First-principles data

According to r²SCAN+D3(BJ)-ATM, BiNbC₂ (space group P6₃mc) (at 2 gigapascals) has an electron effective mass of 0.41 m_e.
At the GGA-PBE level, MgZnSiGeO₆ (space group R3) shows an electron effective mass of 0.32 m_e.
According to PBE+U, ZrGe2S2O4 (space group P1) has an electron effective mass of 1.00 m_e.
According to BLYP, ordered Ge₀.₅Si₀.₅O₂ (space group Cc) (biaxially strained by +2% in the (100) plane, cell otherwise fixed) has an electron effective mass of 0.54 m_e.
At the r2SCAN meta-GGA level, delta-gallium selenide (space group P6₃mc) (-0.5% [112̄0] uniaxial strain) (remark: doubtful) shows an electron effective mass of 0.14 m_e. Experiment gives unstrained GaSe (phase not stated) an electron mass of 0.5 m_e (in the basal plane, indirect-gap conduction band minimum).
According to rev-vdW-DF2, ZnSn₃O₄ (space group P4mm) (at 1 gigapascals) (remark: doubtful) has an electron effective mass of 0.53 m_e.
At the rev-vdW-DF2 level, AlB₅N₆ (space group Amm2) (at 1 gigapascals) (remark: doubtful) shows an electron effective mass of 0.96 m_e.
At the r2SCAN meta-GGA level, Li₃Cu₅O₄ (space group C2) (lattice parameters set to In₃Cu₅O₄ values) (remark: doubtful: a control may not isolate what it is meant to, or may not be quite as described) shows an electron effective mass of 1.55 m_e.
At the GGA-PBEsol level, Mg₄CdZnAs₄ (space group Pm) shows an electron effective mass of 0.05 m_e.
At the GGA-PBE level, Pb2SnTiO6 (space group Amm2) shows an electron effective mass of 0.43 m_e.
According to PBE+D3(BJ), InS (space group C2/m) (-1% biaxial strain in the (001) plane) has an electron effective mass of 0.29 m_e. In experiments on unstrained InS (orthorhombic, Pnnm), the electron mass is 0.4 m_e.
At the GGA-PBEsol level, Sr2HgB2O6 (space group R-3m) (-3% biaxial strain in the (0001) plane) shows an electron effective mass of 0.38 m_e.
At the DFT-LDA level, YScIn2N4 (space group P-1) shows an electron effective mass of 0.13 m_e.
At the GGA-PBEsol level, Ag2CdSiSe4 (space group Aem2) shows an electron effective mass of 0.07 m_e.
At the r2SCAN meta-GGA level, WMo₃Se₂Te₆ (space group P3m1) shows an electron effective mass of 0.78 m_e.
According to r2SCAN meta-GGA, Ga₂AlAsSb₂ (space group P3m1) has an electron effective mass of 0.10 m_e.
According to vdW-DF-cx, ordered Hf₀.₅Zr₀.₅O₂ (space group Pmmn) (biaxial ε∥ = +2%, (001) plane) has an electron effective mass of 0.86 m_e.
According to GGA-PBEsol, KTaO3 (space group Pm-3m) (-3% biaxial strain in the (001) plane) has an electron effective mass of 0.37 m_e. Experimentally, unstrained KTaO3 (perovskite, Pm-3m) has an electron mass of 0.8 m_e (density-of-states, Seebeck coefficient).
According to GGA-PBE, GeTeO₄ (space group Cmmm) (remark: doubtful) has an electron effective mass of 0.92 m_e.
According to r2SCAN meta-GGA, NaBiSn₂O₆ (space group P4mm) (lattice parameters set to NaBiTi₂O₆ values) (remark: doubtful: it relaxed to a cell whose proportions differ from the given one's by over 8%) has an electron effective mass of 0.37 m_e.
At the GGA-PBE level, InGaAl2N4 (space group P3m1) (+2% biaxial strain in the (11-20) plane, other dimensions held) shows an electron effective mass of 0.20 m_e.
According to GGA-PBE, α-Ga4GeO8 (space group C2/m) (at 6 GPa) has an electron effective mass of 0.26 m_e.
According to LAK, ordered Ge₀.₇₅Si₀.₂₅O₂ (space group C2/m) has an electron effective mass of 0.31 m_e.
According to rev-vdW-DF2, scandium niobate (ScNbO₄) (space group P4̄m2) (at 8 gigapascals) (remark: doubtful) has an electron effective mass of 0.61 m_e.
According to GGA-PBE, Ge₂Sn₃SiN₈ (space group Pm) (biaxially strained by +1.5% in the (100) plane, cell otherwise fixed) has an electron effective mass of 0.16 m_e.
According to WC, ZrSn3S8 (space group R-3m) (+1.6% uniaxial strain along [0001]) has an electron effective mass of 0.53 m_e.
According to GGA-PBE, Al3P2As (space group Imm2) (remark: doubtful) has an electron effective mass of 0.33 m_e.
According to r2SCAN meta-GGA, MgScGaSnN₄ (space group Pm) has an electron effective mass of 0.24 m_e.
At the GGA-PBEsol level, ordered Sn₀.₇₅Si₀.₂₅O₂ (space group R3̄) (biaxial ε∥ = +1.6%, (0001) plane) shows an electron effective mass of 0.16 m_e.
According to r2SCAN meta-GGA, spinel CdY₂Se₄ (shear strain of +1.5% between the [110] and [001] directions) has an electron effective mass of 0.20 m_e.
At the vdW-DF level, KCNSe (space group Pbcm) shows an electron effective mass of 0.61 m_e.
According to RPBE, Al₂NP (space group P6̄m2) has an electron effective mass of 0.17 m_e.